Calculated properties

DFT (PBEsol) predicts that the (010) surface of Rb5H3Cl2 in C2/m (film thickness 4.3 Å) (remark: doubtful: the cells may differ in a second way, such as a distortion that only some of them made, so their differences needn't come from the stated change) has an ionisation energy of 3.73 eV.
hybrid DFT (HSE06) predicts that the (010) surface of Zn4MgO5 in Immm (film thickness 6.4 Å) has a γ_surf of 0.75 J/m².
MS-PBEl predicts that Cu substituting for Co (site 2 of 4) in CoAl in P3m1 (25% Cu) has a DOS near E_F (about ±0.4 eV) of 0.511 states/eV per atom, a spin polarization P close to the Fermi level of -20.14 %, a net magnetic moment of the simulation cell (spin only) of 3.438 μB and a maximum spin magnetic moment on a single atom of 1.452 μB.
r2SCANh gives ferroelectric orthorhombic hafnium oxide a computed maximum gap around the Fermi energy of 5.786 eV and a computed electronic gap between occupied and empty levels of 5.786 eV. Measurements on HfO2 (amorphous) find a band gap of 5.7 eV (electron energy loss spectroscopy).
DFT (r2SCAN) predicts that Ni2Pt2Al5Si3 in Fmm2 has a DOS near E_F (about ±0.4 eV) of 0.306 states/eV per atom and an alloy formation enthalpy from the P4/mmm parent compounds NiPtAl4 and NiPtSi4 of -96.29 meV per atom.
PET-OMAD-S+D3(BJ) (machine-learned potential) predicts that the (010) surface of BeZn2S3 in Imm2 (11.0 Å film) has a γ_surf of 0.86 J/m².
DD-r2SCANH gives W2InCuO8 in P2 a computed maximum gap around the Fermi energy of 1.602 eV and a computed electronic gap between occupied and empty levels of 1.602 eV.
r2SCAN+D3(BJ) gives Pt2SnHfS8 in Cm a lattice constant a of 23.41 Å, a lattice constant b of 3.592 Å and a unit-cell parameter c of 6.104 Å.
DFT (r2SCAN) gives Ag3Ni5 in Cmmm a magnetization M of 0.37 Bohr magnetons per atom.
HISS gives the (100) surface of GaCsSe2 in C2/c (film thickness 10.5 Å) an electron affinity of 2.32 eV.
DFT (r2SCAN) predicts that a neutral Al-on-Mn antisite in ScMn4Al8 in I4/mmm (26-atom cell) has an average displacement of first-nearest-neighbor atoms away from the defect site of 0.074 Å and a largest atomic shift in the host crystal of 0.107 Å.
SevenNet-l3i5 (machine-learned potential) predicts that the (100) surface of GaCd2AgO4 in I-42m (film thickness 12.8 Å) has a γ_surf of 1.00 J/m².
DFT (r2SCAN) gives Al8NiTa2Nb in Fmmm an E_f of -0.26 eV per atom.
TM gives Ag3In in C2/m a DOS near E_F (about ±0.4 eV) of 0.308 states/eV per atom.
DFT (r2SCAN) gives Zn-site Ga (site 1 of 5) in Zn5CdSSe5 in P3m1 (substitution level 1/15) a lattice constant a of 4.037 Å, a unit-cell parameter c of 19.95 Å, a mean dopant–neighbour distance over the 4 closest atoms of 2.587 Å and a ΔV/V (per-atom volumes) of 1.259 %.
HISS gives a sheet of NiS2 (nickel disulfide) in P2_1/c (4 ML) a computed minimum direct band gap of 2.563 eV.
DFT (LDA) predicts that a neutral Be vacancy in RbBe2F5 in C2 (32-atom cell) (remark: doubtful) has a computed maximum gap around the Fermi energy of 4.127 eV.
DFT (PBEsol) gives Al2NiRhLa in P4/nmm a DOS near E_F (about ±0.2 eV) of 0.646 states/eV per atom, a G_Hill of 35.27 GPa, a VRH-averaged elastic modulus E of 95.65 GPa, a second-order elastic constant C11 of 161.5 GPa, a second-order elastic constant C12 of 84.91 GPa and a second-order elastic constant C13 of 86.63 GPa.
DFT (PBEsol) gives Rb3AuI2 in I4/mmm a softest optical mode frequency at q = 0 (negative if unstable) of 17.38 cm⁻¹.
DFT (r2SCAN) predicts that the (101) surface of Ni2Ba3O6 in I4/mmm (film thickness 3.8 Å) has a magnetization M of 0.21 Bohr magnetons per atom.
PET-OMAD-S+D3(BJ) (machine-learned potential) gives Cs-site K (next to 1 Bi, 4 Cs, 3 Rb and 3 Sb) in Cs4Rb2SbBi in P-6m2 (substitution level 1/16) a substitution energy of 0.15 eV.
hybrid DFT (HSE06) gives the (10-10) surface of BiInO2 in P6_3/mmc (film thickness 11.6 Å) (remark: doubtful) a DOS near E_F (about ±0.2 eV) of 0.099 states/eV per atom.
sX-LDA gives the (010) surface of IrSbP in P21/c (6.2 Å film) a computed E_gap of 0.67 eV.
DFT (PBEsol) predicts that HgPb2MgSe4 in I-42m has a highest Γ-point phonon frequency of the simulation cell of 249.4 cm⁻¹ and a hole effective mass (harmonic mean over directions) of 0.602 m0.
r2SCAN+SOC gives Si-site Ga in Ru2HfSi2 in I4/mmm (substitution level 1/10) a substitution energy of 1.28 eV.
DFT (r2SCAN) gives the (100) surface of WCoPt2 in I4/mmm (3.8 Å film) a magnetization M of 0.49 Bohr magnetons per atom.
DFT (r2SCAN) predicts that Zn-site Hg (site 2 of 3) in In3Zn4Sr2Ge in C222 (substitution level 1/12) has a substitution energy of -0.03 eV.
hybrid DFT (HSE06) gives the (100) surface of Pt7ZrSi2 in I4/mmm (film thickness 4.0 Å) a DOS near E_F (about ±0.2 eV) of 0.408 states/eV per atom.
DFT (r2SCAN) gives the (101) surface of ZnRh5 in P4/mmm (film thickness 10.5 Å) a DOS near E_F (about ±0.2 eV) of 1.316 states/eV per atom.
DFT (PBEsol) gives Ge-site As in Mn2Ge in P6_3/mmc (25% As doping) a DOS near E_F (about ±0.4 eV) of 0.967 states/eV per atom, a spin polarization P close to the Fermi level of -13.15 %, a net magnetic moment of the simulation cell (spin only) of 14.75 μB and a maximum spin magnetic moment on a single atom of 1.951 μB.
HLE17 predicts that the (001) surface of InCrO3 in Pnma (7.7 Å film) (remark: not the ground state) has a magnetization M of 0.60 Bohr magnetons per atom.
DFT (LDA) predicts that MnN (manganese mononitride) in I4/m has a DOS near E_F (about ±0.2 eV) of 0.713 states/eV per atom.